- the aqueous cleavage of the Si-O bond of Si(OH)3-OB(OH)3⁻ (a cluster model of borosilicate glass) by water (helped by H3PO4), 3 further explicit waters, etchant at 1 mol/L, associative path: r²SCAN-D4/SMD//B3LYP-D4 (remark: this method missed its lab check; the change with temperature is unreliable) lg(k/s⁻¹) per bond from Eyring theory at 80 °C and c(etchant) = 1 mol/L 2.0, lg(k/s⁻¹) per bond from Eyring theory at 160 °C and c(etchant) = 1 mol/L 3.9
- amorphous TiO$_{2}$ surface bearing 4.1 OH groups per nm², reaction Hf(OtBu)4 → Hf(OtBu)3* + OtBu* (Hf(OtBu)4 = tetrakis(tert-butoxo)hafnium), 1.46 nm² periodic slab model: r²SCAN+rVV10 (remark: crowded by its periodic images; one patch of a glass that a learned potential made) Bader charge on the reacting Ti atom in the transition state 2.38 e, Bader charge on the reacting Hf atom in the transition state 2.64 e
- bare, unpassivated (001) surface of the C54 polymorph of TiSi$_{2}$, surface Ti atom (bonded to 10 Si; 2.2 Å below the surface's top heavy atom; one of 4 alike): PBEsol ΔSCF on r²SCAN+rVV10 geometries (remark: its lab check passed, but had no case like this; the thin slab distorts; the surface is metastable, as it has a lower form; its calibration, in a metal, may not carry over) Fermi-referenced Ti 2p3/2 XPS binding energy calibrated to a single measured peak 453.37 eV
- 3C-SiC in F$\bar{4}$3m, Si-site Rh (Rh$_\text{Si}$): DFT-r2SCAN Bader charge on Rh for defect charge state q = +1 0.61 e
- pristine Mo(110), reaction Mo(NMe2)4 → Mo(NMe2)3* + NMe2* (Mo(NMe2)4 = tetrakis(dimethylamido)molybdenum) at a full inhibitor layer of bis(dimethylamino)dimethylsilane (bound by SiMe2(NMe2)2 → SiC6H17N2* + ½ H2; 2.0 per nm²), 1.54 nm² periodic slab model: r²SCAN+rVV10 (remark: an unconfirmed saddle; its electronic state is in doubt; the inhibitors move aside, over an unknown barrier) shorter reacting Mo–N bond distance at the saddle point 2.11 Å, max of the two reacting Mo-N distances at the TS 3.18 Å
- β-Si3N4 in P63/m, Zn on Si's site, charge -1, spin 1/2, about Cs symmetry, nucleus: N with 3 Si at 1.73 to 1.77 Å, 2.85 Å from the atom with the most spin, mean of 2 alike: r²SCAN on HSE06 geometries (remark: in a test radical the isotropic part was over 25% off the all-electron value) isotropic part of the nitrogen-14 hyperfine tensor 6.43 MHz, dipolar hyperfine coupling T of ¹⁴N (A∥ = A$_{iso}$ + 2T) 4.54 MHz
- NH* → H* + N* on W(110): harmonic transition-state theory on optB88-vdW//rev-vdW-DF2 (remark: the same calculation in rev-vdW-DF2 missed its lab check on barriers) log10 of the forward rate constant in s⁻¹ at 200 °C 1.2, log10 of the forward rate constant in s⁻¹ at 300 °C 3.3, log10 of the forward rate constant in s⁻¹ at 400 °C 4.8, log10 of the site-normalized backward rate constant in s⁻¹ at unit coverages, 300 °C 0.5
- amorphous In-Ga-Zn oxide (In:Ga:Zn = 3:1:2), In atom (bonded to 6 O; 3.28 Å from the defect) at an O vacancy (charge +2; the missing O was bonded to 2 In and 1 Ga; nearest metals In at 2.2 Å, In at 2.5 Å, Ga at 3.0 Å, Ga at 3.1 Å and In at 3.3 Å): HSE06 on r²SCAN geometries (remark: such values missed their lab check, which had only other elements; a learned potential made the glass; includes a lasting rearrangement of the glass) QCC C_Q for In-115 265 MHz